Simulation summary

formula; symmetry; functional; ρλ [10⁻¹⁶ Ω m²]; ρλ along the best axis [10⁻¹⁶ Ω m²]; worst-axis ρλ product [10⁻¹⁶ Ω m²]; transport spin polarization (negative if minority spins dominate) [%]
MgNi2Sn; Fm-3m; r²SCAN; 8.2; 8.2; 8.2; 0.00
Zr3Te; I-4, no. 82; r²SCAN; 44.4; 40.8; 53.6; 0.00
L10 MnGa; -; r²SCAN; 19.1; 12.3; 26.3; 0.00
Li5MgIn2; R-3m, no. 166; r²SCAN; 11.7; 11.2; 12.8; 0.00